{"formula": "α-quartz SiO2", "sg": "#154", "case": "Au-for-Si substitution (AuSi), net spin 2 μB at charge +1 and 1 μB at charge 0", "xc": "r2SCAN", "remark": "one vibration describes it poorly; from an extrapolated curve; such values missed their lab check", "HR factor, q = +1, starting at the q = 0 geometry": 25}
{"formula": "monoclinic HfO2", "sg": "#14", "case": "As-for-Hf substitution (AsHf), net spin 0 μB at charge -3 and 1 μB at charge -4", "xc": "DD-r²SCAN", "remark": "one charge is never the lowest (negative U); the same atoms are lower as another defect; a lower electronic state was found; it has rearranged away from the named sites; one vibration describes it poorly; such values missed their lab check", "HR factor, q = -3, starting at the q = -4 geometry": 100, "effective vibrational quantum ħΩ at charge -3 along the generalized coordinate Q between charge states -3 and -4 [meV]": 28, "effective vibrational quantum ħΩ at charge -4 along the generalized coordinate Q between charge states -3 and -4 [meV]": 28}
{"formula": "β-Si3N4", "case": "P–H defect pair (P_Si–H_i), net spin 0 μB at charge +2 and 1 μB at charge +1, in a metastable form at charge +2", "xc": "r2SCAN", "remark": "a lower electronic state was found; it has rearranged away from the named sites; one charge is never the lowest (negative U); the pair isn't bound at some charges; one vibration describes it poorly; such values missed their lab check", "HR factor, q = +2, starting at the q = +1 geometry": 12, "effective vibrational quantum ħΩ at charge +2 along the generalized coordinate Q between charge states +2 and +1 [meV]": 337, "effective vibrational quantum ħΩ at charge +1 along the generalized coordinate Q between charge states +2 and +1 [meV]": 65}